Calculated properties

Calculations on a (100) slab of In-Bi compound InBi (thickness of about 12 Å, with substitution of the outermost Bi by Sb) with WC yield an electronic density of states near the Fermi level (within about 0.2 eV) of 0.441 states/eV per atom.
With DFT (PBEsol), we obtain for a (111) slab of Gd-Pt compound GdPt3 (approximately 9 Å thick) an electronic density of states near the Fermi level (within about 0.2 eV) of 0.920 states/eV per atom, a spin polarisation near the Fermi level of -1.09 % and a maximum atom-resolved spin moment of 6.930 μ_B.
With DFT (r2SCAN), we obtain for monoclinic Mn2SiGe (P2_1, No. 4) an electronic density of states near the Fermi level (within about 0.2 eV) of 0.298 states/eV per atom, a spin polarisation near the Fermi level of -47.11 % and a maximum atom-resolved spin moment of 2.286 μ_B.
With DFT (LDA), we obtain for a two-dimensional (2D) nanosheet of rhombohedral tantalum telluride (TaTe2) (R-3m, No. 166) (3-layer) an electronic density of states near the Fermi level (within about 0.2 eV) of 0.641 states/eV per atom.
With DFT (PBEsol), we obtain for a (110)-oriented B1 InP surface (film 7.7 angstroms in thickness) an electronic density of states near the Fermi level (within about 0.2 eV) of 0.335 states/eV per atom.
With DFT (PBEsol), we obtain for a (110)-oriented rock-salt ZrN surface (film 14.5 angstroms in thickness) an electronic density of states near the Fermi level (within about 0.2 eV) of 0.352 states/eV per atom.
Calculations on the (100) facet of orthorhombic tantalum niobium phosphide (TaNbP2) (Imm2, No. 44) (film 5.0 angstroms in thickness) with DFT (PBE) yield an electronic density of states near the Fermi level (within about 0.2 eV) of 0.952 states/eV per atom.
With DFT (PBEsol), we obtain for the (010) surface of Si5C3 (Cm) (4.8 Å film) an electronic density of states near the Fermi level (within about 0.2 eV) of 0.125 states/eV per atom.
With DFT (PBEsol), we obtain for a (110)-oriented cubic Ir-In-Bi compound IrInBi surface (F-43m, No. 216) (film 4.6 angstroms in thickness) an electronic density of states near the Fermi level (within about 0.2 eV) of 0.632 states/eV per atom.
Calculations on a (11-20)-oriented trigonal Co-Pd-Ni compound CoPdNi surface (P3m1, No. 156) (film 5.2 angstroms in thickness) with DFT (r2SCAN) yield an electronic density of states near the Fermi level (within about 0.2 eV) of 0.863 states/eV per atom, a spin polarisation near the Fermi level of -67.80 % and a maximum atom-resolved spin moment of 2.150 μ_B.
Calculations on a (0001)-oriented hexagonal close-packed Li surface (film 20.0 angstroms in thickness) with DFT (PBEsol) yield an electronic density of states near the Fermi level (within about 0.2 eV) of 0.505 states/eV per atom.
Calculations on a sheet of ZrMoSe2Te2 (Cm) (1 layer) with PBE+D3(BJ) yield an electronic density of states near the Fermi level (within about 0.2 eV) of 0.425 states/eV per atom.